First-principles data

Formula  Symmetry  System  Method  Remark  Result
Ti2NbGe2  P4/mbm  (1 0 0) surface, 6.8 Å film  r²SCAN  -  average nearest-neighbor distance 2.599 angstrom; separation of the film's two opposite outermost atomic planes 5.431 angstrom; smallest interatomic separation 2.582 angstrom
plutonium triiodide (PuI3)  Cmcm  two-dimensional structure, 2 layers  HSE06+D3(BJ)  -  IP 6.47 eV
NdCoGe2  Cmcm  (001) surface, 4.1 Å film  GGA-PBEsol  -  spin polarisation of the electronic states near the Fermi level 57.10 %; highest spin magnetic moment among all atomic sites 3.335 μB
Ga8Se3S5  P3m1  -  TASK  -  calculated largest spacing between adjacent energy levels near the Fermi level 2.425 eV; calculated energy separation between the highest filled and lowest empty states 2.425 eV
MnRuNiGa  F-43m  (1 1 0) surface, 8.3 Å film  r²SCAN  -  DOS near EF (about ±0.2 eV) 0.628 states/eV per atom; spin polarisation of the electronic states near the Fermi level 26.10 %; highest spin magnetic moment among all atomic sites 3.958 μB
ScFeSi  P4/nmm  iron-site copper (Cu_Fe), 1 in 8  HSE06  -  ΔE_sub -0.54 eV
Mo2SeTe3  Cm  two-dimensional structure, 2 layers  HISS  -  calculated smallest valence-to-conduction band gap at the same k-point 1.294 eV; harmonic average of the effective mass of holes over crystal directions 0.568 m_0
NbNiCuAl  F-43m  (1 1 0) surface, 8.5 Å film  GGA-PBEsol  -  DOS near EF (about ±0.2 eV) 0.567 states/eV per atom
PtTe2  P-3m1  -  MGGAC  -  DOS near EF (about ±0.4 eV) 0.336 states/eV per atom
BaRh2Si9  P-1  neutral vacant rhodium site (Va_Rh) (site 1 of 2), 48-atom cell, from the pure elements  r²SCAN+SOC  doubtful: it includes the strain energy of another functional's geometry  formation enthalpy 4.49 eV
La2OS2  Ibam  neutral vacant sulfur site (Va_S), 30-atom cell  r²SCAN  doubtful: the moment doesn't fit the electron count, so bands are partly filled on this k-mesh  total spin magnetic moment of the cell 1.088 μB; highest spin magnetic moment among all atomic sites 0.037 μB
NbFeNiGa  I-4m2  (100) surface, 5.8 Å film  r²SCAN  -  work function 4.24 eV
InGaAl2N4  Pm  neutral vacant aluminum site (Va_Al) (site 3 of 4), 32-atom cell, from the pure elements  GGA-PBEsol  doubtful: the cell, or its vacuum, may be too small for this result  formation enthalpy 8.49 eV
Ti8GaC4  I4/m  -  HISS  -  DOS near EF (about ±0.4 eV) 0.381 states/eV per atom
Ca2MnI6  -  manganese-site cobalt (Co_Mn) in a sheet, 1 in 4  GGA-PBEsol  -  IP 5.86 eV
RbKCl2  Fm-3m  -  OFR2  -  me* 0.40 m_0